Calculated properties

Q: What does PBEsol on r²SCAN+rVV10 geometries give for a free-standing (110)-cut membrane of rutile-structured TiO2 (P42/mnm) comprising 6 cationic layers (p(2×1), clean surfaces, 1 Ca on Ti sites plus 1 O vacancy per 38 Å², dopants one cation layer below the surface) (remark: not checked against measurements; includes a move of the O vacancy to the surface)?
A: The solution energy (taking up rock-salt CaO and giving off rutile TiO2) is 1.270 eV per Ca and the ΔE_vac(doped) − ΔE_vac(undoped) with ΔE_vac taken as dopant-side face minus far face is -0.24 eV.